Computed values

Task: estimate the HSE06 result for monoclinic MgZn2Cl6 in C2/m, monoclinic (lattice fixed to that of MgMn2Cl6).
Answer: calculated smallest direct gap 5.757 eV

Task: estimate the PET-MAD-S 1.6 (machine-learned potential) result for CdH2F4 in Fddd.
Answer: volume 10.2 Å³/atom

Q: What does PBEsol give for orthorhombic Ti2VSi3 in Amm2, orthorhombic (+1% biaxial strain parallel to (010))?
A: The density of states within about 0.2 eV of the Fermi level is 0.643 states/eV per atom, the energy relative to the unstrained cell is 1.788 meV/atom and the mean in-plane stress, positive in tension is 2.135 GPa.

Task: estimate the r2SCAN result for orthorhombic Zr2Co2Cu in Immm, orthorhombic.
Answer: lattice constant a 3.988 Å, lattice constant b 5.153 Å, lattice constant c 7.416 Å, density 7.931 g/cm³ and mean distance to the nearest neighbour 2.430 Å

Task: estimate the r²SCAN+rVV10 result for trigonal HfNbVTe6 in P3m1, trigonal.
Answer: density of states within about 0.2 eV of the Fermi level 0.557 states/eV per atom, spin polarisation near the Fermi level 40.84 % and largest spin moment on one atom 1.715 μB

Q: What does HSE06 give for tetragonal GaAl4As5 in I-4m2, tetragonal (-1% [110] uniaxial strain)?
A: The calculated band gap is 2.00 eV.

Task: estimate the LDA result for Ca2V3O8 in C2/m (-1.5% biaxial strain in the (001) plane).
Answer: net magnetic moment 0.23 μB/atom

Q: What does PBEsol give for trigonal MnRh3Ga2 in P-3m1, trigonal (UUDD spin arrangement)?
A: The mean distance to the nearest neighbour is 2.566 Å.